Computed values

Crystal & Symmetry & Method & Result \\
\hline
Sc$_{2}$Ga$_{2}$Te & R-3m, #166 & r2SCAN & interband ε2 (3 eV) 11; interband ε2 (5 eV) 9.9 \\
YNi2Cu10 & Fmmm & r2SCAN & interband ε2 (3 eV) 11; interband ε2 (5 eV) 4.9 \\
AgIn$_{3}$ & P4/mmm, #123 & r2SCAN & interband ε2 (3 eV) 4.3; interband ε2 (5 eV) 1.5 \\
LuCr$_{2}$Si$_{2}$ & I4/mmm, #139 & r2SCAN & interband ε2 (0.5 eV) 7.8; interband ε2 (0.75 eV) 27; interband ε2 (1 eV) 25; interband ε2 (1.25 eV) 18; interband ε2 (1.5 eV) 13; interband ε2 (2 eV) 26 \\
PtGeTe$_{4}$ & C2/m, #12 & r²SCAN+rVV10 & interband ε2 (3 eV) 11; interband ε2 (5 eV) 6.4 \\
Y2RhAl3 & P63/mmc & r2SCAN & interband ε2 (3 eV) 14; interband ε2 (5 eV) 8.5 \\
Na$_{4}$ZnCr$_{3}$O$_{8}$ & R-3m, #166 & r²SCAN+U & interband ε2 (0.5 eV) 1.7; interband ε2 (0.75 eV) 1.4; interband ε2 (1 eV) 0.85; interband ε2 (1.25 eV) 0.33; interband ε2 (1.5 eV) 0.52; interband ε2 (2 eV) 0.32 \\
SrMg$_{7}$Zn$_{5}$ & Imm2, #44 & r2SCAN & interband ε2 (0.5 eV) 120; interband ε2 (0.75 eV) 76; interband ε2 (1 eV) 50; interband ε2 (1.25 eV) 53; interband ε2 (1.5 eV) 39; interband ε2 (2 eV) 19 \\
Th$_{2}$Cd$_{3}$Pb$_{3}$ & Pmmm, #47 & r2SCAN & interband ε2 (0.5 eV) 101; interband ε2 (0.75 eV) 55; interband ε2 (1 eV) 38; interband ε2 (1.25 eV) 28; interband ε2 (1.5 eV) 21; interband ε2 (2 eV) 16 \\
CaYMg$_{6}$ & Amm2, #38 & r2SCAN & interband ε2 (0.5 eV) 93; interband ε2 (0.75 eV) 55; interband ε2 (1 eV) 38; interband ε2 (1.25 eV) 27; interband ε2 (1.5 eV) 22; interband ε2 (2 eV) 11 \\
Au$_{5}$Sb$_{3}$ & P4/mmm, #123 & r2SCAN & interband ε2 (0.5 eV) 135; interband ε2 (0.75 eV) 99; interband ε2 (1 eV) 71; interband ε2 (1.25 eV) 54; interband ε2 (1.5 eV) 33; interband ε2 (2 eV) 19 \\
Ta$_{3}$V$_{8}$Pt & R3m, #160 & r2SCAN & interband ε2 (3 eV) 19; interband ε2 (5 eV) 15 \\